## SrBi<sub>2</sub>O<sub>6</sub> [P-31m], [11-20] axis strained uniaxially by +3%
DD-r2SCANH results
energy at which optical absorption first reaches 10 per micrometre: 4.015 eV
589 nm reflectivity: 11.21 %
589 nm refractive index: 2.007
optical extinction coefficient at a wavelength of 589 nm: 0.000
193 nm refractive index: 1.973
optical extinction coefficient at a wavelength of 193 nm: 0.514

## SrPbGeSe<sub>4</sub> [Ama2], +3.6% shear, axes [100] and [010]
PBEsol results
energy at which optical absorption first reaches 10 per micrometre: 1.928 eV
589 nm reflectivity: 38.20 %
589 nm refractive index: 4.107
optical extinction coefficient at a wavelength of 589 nm: 0.706
193 nm refractive index: 1.566
optical extinction coefficient at a wavelength of 193 nm: 2.101

## Mg<sub>2</sub>AsN<sub>3</sub> [Cmc2<sub>1</sub>], +3.38% shear, axes [100] and [001]
r2SCAN results
energy at which optical absorption first reaches 10 per micrometre: 4.591 eV
589 nm reflectivity: 13.92 %
589 nm refractive index: 2.190
optical extinction coefficient at a wavelength of 589 nm: 0.000
193 nm refractive index: 2.591
optical extinction coefficient at a wavelength of 193 nm: 0.863

## Sr<sub>8</sub>SnPbO<sub>12</sub> [R-3], [11-20] axis strained uniaxially by -1%
HSE06 results
energy at which optical absorption first reaches 10 per micrometre: 4.497 eV
589 nm reflectivity: 10.07 %
589 nm refractive index: 1.930
optical extinction coefficient at a wavelength of 589 nm: 0.000
193 nm refractive index: 2.363
optical extinction coefficient at a wavelength of 193 nm: 0.448

## LuAlB2O6 [R-3], +1.6% biaxial strain in the (0001) plane
r2SCAN results
energy at which optical absorption first reaches 10 per micrometre: 6.865 eV
589 nm reflectivity: 8.204 %
589 nm refractive index: 1.803
optical extinction coefficient at a wavelength of 589 nm: 0.000
193 nm refractive index: 2.200
optical extinction coefficient at a wavelength of 193 nm: 0.017

## LaScAl2O6 [P-3m1]
PBE0 results
energy at which optical absorption first reaches 10 per micrometre: 6.283 eV
589 nm reflectivity: 9.197 %
589 nm refractive index: 1.871
optical extinction coefficient at a wavelength of 589 nm: 0.000
193 nm refractive index: 2.298
optical extinction coefficient at a wavelength of 193 nm: 0.207

## BaPbAl4Se4Te4 [C222]
r2SCAN results
energy at which optical absorption first reaches 10 per micrometre: 2.838 eV
589 nm reflectivity: 24.83 %
589 nm refractive index: 2.986
optical extinction coefficient at a wavelength of 589 nm: 0.000
193 nm refractive index: 1.825
optical extinction coefficient at a wavelength of 193 nm: 2.049

## Ni2GeO4 [Fd-3m], at 2.5 GPa
PBEsol results
energy at which optical absorption first reaches 10 per micrometre: 1.181 eV
589 nm reflectivity: 18.67 %
589 nm refractive index: 2.267
optical extinction coefficient at a wavelength of 589 nm: 0.690
193 nm refractive index: 1.464
optical extinction coefficient at a wavelength of 193 nm: 1.040

## tetragonal LiLuF<sub>4</sub>
HSE06 results
energy at which optical absorption first reaches 10 per micrometre: 10.87 eV
589 nm reflectivity: 3.569 %
589 nm refractive index: 1.466
optical extinction coefficient at a wavelength of 589 nm: 0.000
193 nm refractive index: 1.534
optical extinction coefficient at a wavelength of 193 nm: 0.000
observed: refractive index 1.468 (scheelite, at 632.8 nm, in the basal plane, 300 K)

## InAl<sub>2</sub>As<sub>3</sub> [Cc]
r2SCAN results
energy at which optical absorption first reaches 10 per micrometre: 2.662 eV
589 nm reflectivity: 32.11 %
589 nm refractive index: 3.606
optical extinction coefficient at a wavelength of 589 nm: 0.170
193 nm refractive index: 1.375
optical extinction coefficient at a wavelength of 193 nm: 2.624

## GeSiO<sub>3</sub> [Pm-3m]
TM results
energy at which optical absorption first reaches 10 per micrometre: 3.428 eV
589 nm reflectivity: 23.36 %
589 nm refractive index: 2.871
optical extinction coefficient at a wavelength of 589 nm: 0.000
193 nm refractive index: 1.856
optical extinction coefficient at a wavelength of 193 nm: 1.675

## Ca<sub>2</sub>LuSbO<sub>6</sub> [C2/m]
HSE06 results
energy at which optical absorption first reaches 10 per micrometre: 6.249 eV
589 nm reflectivity: 9.290 %
589 nm refractive index: 1.877
optical extinction coefficient at a wavelength of 589 nm: 0.000
193 nm refractive index: 2.439
optical extinction coefficient at a wavelength of 193 nm: 0.266